Calculated properties

Crystal  Space group  Case  Method  Remark  Result
Mo2N  I41/amd  Ti migration by the interstitial mechanism  DFT (r2SCAN)  -  QTAIM charge of Ti in the ground-state configuration 1.26 e; Ti magnetic moment in the lowest-energy configuration 0.0 μ_B; defect relaxation volume in the ground state 19.6 Å^3; shortest Ti-N distance in the lowest-energy state 2.00 Å; shortest Ti-Mo distance in the lowest-energy state 2.28 Å
InGaZnO4  P2/m  antisite Zn on the Ga sublattice (Zn_{Ga}), with its cations ordered, in its lowest form at each charge  hybrid DFT (HSE06)  not checked against measurements  trap level E_t − E_v (0/1−) 0.65 eV; shift per unit pressure of the (0/-1) defect level measured from the valence band edge, E_T − E_V -11 meV/GPa; ∂(E_CBM − ε(0/-1))/∂P 34 meV/GPa
reaction AlCpCl2* → AlCpCl* + Cl* on Al/Co-terminated CoAl(110)  -  -  rev-vdW-DF2  -  length of the breaking Al-Cl bond in the transition state 2.56 Å; transition-state imaginary-mode wavenumber with immobile slab atoms, sign dropped 65 1/cm; net Bader charge on the adsorbate in the activated complex -0.88 e; zero-point energy contribution to the forward activation barrier -0.01 eV
7.9 C atoms per nm² between two CsCl-type IrAl(110) crystals  -  listed from the bottom up, close-packed rows parallel  PBEsol with spin–orbit coupling + Landauer transport  the same calculation in r2SCAN missed its lab check on sharp joins of pure metals; an idealized interface; a lower structure may exist  RA product 6.45 fΩ m²; average probability of electron reflection 66.0 %; Landauer–Büttiker conductance per unit area 0.1023 ×10¹⁵ S/m²
gas-phase reaction InH2(NH2) → InH + NH3  -  -  CCSD(T)//PBE0-D3(BJ)  not checked against measurements  enthalpy of reaction at 298 K 13.0 kJ/mol
the gas-phase dissociation PO2⁺ → PO + O⁺  -  -  ωB97M-V//ωB97X-D3(BJ)  not checked against measurements  0 K dissociation energy 8.10 eV
MoO2Cl2/MgO(100) adsorption system with a bare substrate  -  coverage 0.71 per nm², intact  rev-vdW-DF2//r²SCAN+rVV10  not checked against measurements; a bond of the surface opens  adsorption energy (negative if bound) -1.48 eV
the gas-phase reaction GaH2(OtBu) → GaH2 + OtBu  -  -  ωB97M-V//PBE0-D3(BJ)  not checked against measurements  bond dissociation enthalpy at 298 K 393.6 kJ/mol; reaction free energy at 298 K and 1 bar 343 kJ/mol; reaction free energy at 500 K and 1 bar 309 kJ/mol; reaction free energy at 700 K and 1 bar 274 kJ/mol